DFT results

[r2SCAN] As7Co12Mg2 [P-6, no. 174]: mean Bader basin volume (Mg) = 5.8 Å³, mean Bader basin volume (Co) = 11.5 Å³, mean Bader basin volume (As) = 17.0 Å³